First-principles data

According to r2SCAN+rVV10, the reaction H2Se(g) → SeH* + H* (dissociative adsorption) at neighbouring atoms of two dimers in one row (bare Ge and bare Ge) on clean Ge(001)-2×1 (2.56 nm² cell) has a change in activation energy on including ZPE, with the adsorbed state as the initial state of -0.07 eV, a ZPE correction to the transition state energy, referenced to the separated reactants of -0.01 eV, a ΔE_ZPE of adsorption, prior to reaction of 0.06 eV and a zero-point vibrational energy (ZPVE) correction to the reaction energy of the product relative to the separated reactants of 0.05 eV.
At the r2SCAN+rVV10 level, the reaction Zn(C2H5)2(g) + H* → ZnC2H5* + C2H6(g) (exchange with a surface group; the molecule's C atom bonds to the surface group's H atom, and the rest of the molecule stays on the surface) at a surface P atom on H-terminated In0.5Ga0.5P(001)-(2×2) (single H on every dimer, 1.28 nm² surface cell) (remark: one random arrangement of the alloy) shows a change in zero-point energy from the adsorbed initial state to the transition state of -0.08 eV, a ZPE correction to the TS energy (relative to separated reactants) of -0.07 eV, a ΔE_ZPE for reactant adsorption before reaction of 0.00 eV and a ZPE contribution to ΔE_rxn (separated products relative to separated reactants) of 0.07 eV.
According to r2SCAN+rVV10, the reaction O-H* + GaMe3 → O-GaMe2* + CH4 (first ligand exchange) on hydroxylated α-Al2O3(0001) with 5.1 terminal and 5.1 bridging OH per nm² (periodic cell with a 1.37 nm² cross section) has a change in zero-point energy from the adsorbed initial state to the transition state of -0.10 eV, a ZPE correction to the TS energy (relative to separated reactants) of -0.02 eV, a ΔE_ZPE for reactant adsorption before reaction of 0.08 eV and a ZPE contribution to ΔE_rxn (separated products relative to separated reactants) of 0.05 eV.
According to r2SCAN+rVV10, the etch step CF4(g) → CF3 (near the surface, with no covalent bond to it) + F (on 3 Co) (CF4 breaking its C-F bond) on bare Co(0001) (0.84 nm² cell) has a ZPE(TS) − ZPE(adsorbed state) of -0.09 eV, a ZPE correction to the transition-state energy (vs. separated reactants) of -0.08 eV, a zero-point vibrational energy correction to the adsorption energy before reaction of 0.01 eV and a zero-point vibrational energy correction to the reaction energy, separated reactants to product of -0.08 eV.
According to r2SCAN+rVV10, the etch step (*Si)(*SiH)SiBr2 + HBr(g) → (*SiH)SiBr3 + *SiH (HBr breaking the Si-Si back bond; once the site has reacted with 1 HBr) on Si(110), with one H on each top Si atom (1.25 nm² cell) has a ΔE_ZPE, adsorbed reactant to TS of -0.03 eV, a zero-point energy correction to the TS energy with respect to the isolated reactants of 0.00 eV, a ΔZPE_ads (before reaction) of 0.03 eV and a change in zero-point energy from the separated reactants to the product of 0.08 eV.
At the r2SCAN+rVV10 level, the reaction AlCH3(g) + H* → AlH(CH3)* (insertion in a surface bond) at a surface Al atom on hydrogen-covered AlN(0001) (3/4 ML H, 1.00 nm² supercell) shows a change in activation energy on including ZPE, with the adsorbed state as the initial state of -0.06 eV, a ZPE correction to the transition state energy, referenced to the separated reactants of 0.07 eV, a ΔE_ZPE of adsorption, prior to reaction of 0.13 eV and a zero-point vibrational energy (ZPVE) correction to the reaction energy of the product relative to the separated reactants of 0.09 eV.
According to r2SCAN+rVV10, the reaction O-AlBr2* + NH3 → O-AlBr(NH2)* + HBr (co-reactant's ligand exchange; following O-H* + AlBr3 → O-AlBr2* + HBr; the grafted Al is bonded to one O and one OH of the surface) on α-cristobalite SiO2(101) slab with 4.9 single Si–OH groups per square nanometer of surface (periodic cell with a 1.63 nm² cross section) (remark: the saddle covers only part of the step; the saddle may be that of another motion) has a change in zero-point energy from the adsorbed initial state to the transition state of -0.12 eV and a ZPE correction to the TS energy (relative to separated reactants) of -0.01 eV.
At the r2SCAN+rVV10 level, the reaction (O)2InMe* + H2O → (O)2In(OH)* + CH4 (co-reactant's ligand exchange; following O-H* + InMe3 → O-InMe2* + CH4 and then O-H* + O-InMe2* → (O)2InMe* + CH4; the grafted In is bonded to three O of the surface) on hydroxylated (111) surface of bixbyite-type In2O3, bearing 3.4 bridging OH groups per square nanometre (1.78 nm² slab cell) shows a change in activation energy on including ZPE, with the adsorbed state as the initial state of -0.17 eV, a ZPE correction to the transition state energy, referenced to the separated reactants of -0.05 eV, a ΔE_ZPE of adsorption, prior to reaction of 0.12 eV and a ZPE(separated products) − ZPE(separated reactants) of 0.01 eV.
According to r2SCAN+rVV10, the etch step (*N)2(*NH)Si(NH2) + HF(g) → (*N)(*NH)SiF(NH2) + *NH (HF breaking the Si-N back bond (to *N)) on amorphous Si3N4 slab bearing 4.3 NH2 and 4.3 NH per square nanometer of surface (reaction site: Si, initial bonds to N: 1.71, 1.71, 1.81 and 1.85 Å, bond broken: 1.85 Å, cell area: 1.16 nm²) (remark: one patch of a glass that a learned potential made; one site of one small amorphous model; the surface is metastable, as it has a lower form) has a ΔE_ZPE, adsorbed reactant to TS of 0.03 eV, a zero-point energy correction to the TS energy with respect to the isolated reactants of 0.10 eV and a ΔZPE_ads (before reaction) of 0.08 eV.
At the r2SCAN+rVV10 level, the etch step (*NH)(*O)Si(OH)2 + H2O(g) + H2O(g) → (*NH)Si(OH)3 + *OH + H2O(g) (H2O breaking the Si-O back bond, with a second H2O as the proton's relay; once the site has reacted with 1 H2O) on amorphous Si2N2O surface with 1.7 NH2/nm², 3.4 OH/nm² and 3.4 NH/nm² (at the silicon atom originally bound to oxygen at 1.62, 1.63 and 1.66 Å and to nitrogen at 1.71 Å, with the 1.66 Å bond being cleaved, 1.18 nm² slab model) (remark: one patch of a glass that a learned potential made; one site of one small amorphous model; the saddle covers only a later part of the step; the surface is metastable, as it has a lower form) shows a ΔE_ZPE, adsorbed reactant to TS of -0.11 eV and a zero-point energy correction to the TS energy with respect to the isolated reactants of 0.10 eV.
According to r2SCAN+rVV10, the etch step (*Ge)2(*SiH)GeH + HF(g) + HF(g) → (*Ge)2(*SiH)GeF + HF(g) + H2(g) (HF replacing H, with a second HF as the proton's relay) on Si0.5Ge0.5(100)-(2×1) with one H per dimer atom (lateral cell area of 1.22 nm²) (remark: one random arrangement of the alloy; the relay never takes the proton) has a ZPE(TS) − ZPE(adsorbed state) of -0.11 eV and a ZPE correction to the transition-state energy (vs. separated reactants) of 0.02 eV.
At the r2SCAN+rVV10 level, the reaction NH3(g) + CH3* → NH2* + CH4(g) (exchange with a surface group; the molecule's H atom bonds to the surface group's C atom, and the rest of the molecule stays on the surface) at a surface Ga atom on GaN(10-10), otherwise clean, with a single Sc in the closest top site of the same kind not bonded to the site (neighbouring N capped by H, 1.32 nm² simulation cell) shows a change in activation energy on including ZPE, with the adsorbed state as the initial state of -0.03 eV, a ZPE correction to the transition state energy, referenced to the separated reactants of 0.10 eV, a ΔE_ZPE of adsorption, prior to reaction of 0.12 eV and a ZPE(separated products) − ZPE(separated reactants) of 0.04 eV.